Q: What does r2SCAN+rVV10 give for Nb1 Se6 Ti2 (space group C2/m)?
A: The mean ε2 over 800–2500 nm (interband only, no Drude term) is 14.

Q: What does r²SCAN give for La1 Ru1 Sn2 (space group Cmcm)?
A: The mean ε2 over 800–2500 nm (interband only, no Drude term) is 23.

Task: estimate the r²SCAN result for D022-TiGa₃ (space group I4/mmm).
Answer: mean ε2 over 800–2500 nm (interband only, no Drude term) 16

Q: What does r²SCAN give for Sr2Zn5Sn3 (space group P4mm)?
A: The mean ε2 over 800–2500 nm (interband only, no Drude term) is 23.